{"compound": "CuMgO₂", "space_group": "#12", "method": "DFT (r2SCAN)", "magnetization M [Bohr magnetons per atom]": 0.0}
{"compound": "AlNSn", "space_group": "#156", "method": "r²SCAN+rVV10", "magnetization M [Bohr magnetons per atom]": 0.0}
{"compound": "MgThN2", "space_group": "Pnma", "method": "DFT (r2SCAN)", "magnetization M [Bohr magnetons per atom]": 0.0}
{"compound": "BiMnNi₂", "space_group": "#59", "method": "r²SCAN+rVV10", "magnetization M [Bohr magnetons per atom]": 0.0}
{"compound": "CuMoS₂", "space_group": "#13", "method": "r²SCAN+rVV10", "magnetization M [Bohr magnetons per atom]": 0.0}
{"compound": "Mg₂O₅Sc₂", "space_group": "#147", "method": "DFT (r2SCAN)", "magnetization M [Bohr magnetons per atom]": 0.0}
{"compound": "V2NiCu", "space_group": "P21/m", "method": "DFT (r2SCAN)", "magnetization M [Bohr magnetons per atom]": 0.0}
{"compound": "Co₃MnO₈", "space_group": "#164", "method": "DFT (r2SCAN)", "magnetization M [Bohr magnetons per atom]": 0.0}
{"compound": "CoGaGe₂", "space_group": "#164", "method": "DFT (r2SCAN)", "magnetization M [Bohr magnetons per atom]": 0.0}
{"compound": "orthorhombic perovskite yttrium orthocobaltite", "method": "hybrid DFT (HSE06)", "magnetization M [Bohr magnetons per atom]": 0.0}
{"compound": "AlF₆RbZn", "space_group": "#74", "method": "DFT (r2SCAN)", "magnetization M [Bohr magnetons per atom]": 0.0}
{"compound": "K4Na2Co2O5", "space_group": "P42/mnm", "method": "r²SCAN+U", "magnetization M [Bohr magnetons per atom]": 0.0}
{"compound": "CrH₄V", "space_group": "#123", "method": "DFT (r2SCAN)", "magnetization M [Bohr magnetons per atom]": 0.0}
{"compound": "O₄PtSi", "space_group": "#147", "method": "DFT (r2SCAN)", "magnetization M [Bohr magnetons per atom]": 0.0}
{"compound": "CsN₃O₂W₂", "space_group": "#150", "method": "HSEsol", "magnetization M [Bohr magnetons per atom]": 0.0}
{"compound": "Ti3Zn2N", "space_group": "P4132", "method": "DFT (r2SCAN)", "magnetization M [Bohr magnetons per atom]": 0.4}
{"compound": "Fe₆Zn", "space_group": "#69", "method": "DFT (r2SCAN)", "remark": "the magnetic order is undecided", "magnetization M [Bohr magnetons per atom]": 0.0}
{"compound": "AgBiSeTe", "space_group": "#216", "method": "r²SCAN+rVV10", "magnetization M [Bohr magnetons per atom]": 0.0}
{"compound": "C₄CrNb₄", "space_group": "#87", "method": "DFT (r2SCAN)", "magnetization M [Bohr magnetons per atom]": 0.0}
{"compound": "MnNdOSb", "space_group": "#129", "method": "DFT (r2SCAN)", "remark": "4f moments left out", "magnetization M [Bohr magnetons per atom]": 0.0}
{"compound": "Cu₇O₃", "space_group": "#47", "method": "DFT (r2SCAN)", "magnetization M [Bohr magnetons per atom]": 0.0}
{"compound": "Zr2Cr3Si5", "space_group": "C2/c", "method": "DFT (r2SCAN)", "magnetization M [Bohr magnetons per atom]": 0.0}
{"compound": "Zr2Zn2Sn", "space_group": "Cm", "method": "DFT (r2SCAN)", "remark": "the magnetic order is undecided", "magnetization M [Bohr magnetons per atom]": 0.0}
{"compound": "Ge₆Sr", "space_group": "#166", "method": "r²SCAN+rVV10", "magnetization M [Bohr magnetons per atom]": 0.0}
{"compound": "CrRu", "space_group": "#51", "method": "DFT (PBEsol)", "magnetization M [Bohr magnetons per atom]": 0.0}
{"compound": "In₃Lu₂P₅", "space_group": "#10", "method": "r²SCAN+rVV10", "magnetization M [Bohr magnetons per atom]": 0.0}
{"compound": "NbVS3", "space_group": "P21/m", "method": "r²SCAN+rVV10", "remark": "the magnetic order is undecided", "magnetization M [Bohr magnetons per atom]": 0.3}
{"compound": "NiPd₂", "space_group": "#164", "method": "r²SCAN+rVV10", "magnetization M [Bohr magnetons per atom]": 0.0}
{"compound": "N₅TaY₂Zn₂", "space_group": "#5", "method": "r²SCAN+rVV10", "magnetization M [Bohr magnetons per atom]": 0.0}
{"compound": "orthorhombic CuO₂Sr", "method": "r²SCAN+U", "magnetization M [Bohr magnetons per atom]": 0.0}
{"compound": "ZrN", "space_group": "P63/mmc", "method": "DFT (PBEsol)", "magnetization M [Bohr magnetons per atom]": 0.0}
{"compound": "LuMoO₃", "space_group": "#71", "method": "DFT (r2SCAN)", "magnetization M [Bohr magnetons per atom]": 0.0}